{"compound": "a-SiO2 functionalized with OH at 4.1 groups/nm²", "system": "intact adsorbed TiF4, θ = 0.69 nm⁻²", "method": "r2SCAN on r2SCAN+rVV10 geometries", "remark": "one small patch, and a learned potential made the glass; the surface is metastable, as it has a lower form", "ΔVL on adsorption with respect to the adsorbate-free substrate [eV]": 0.71}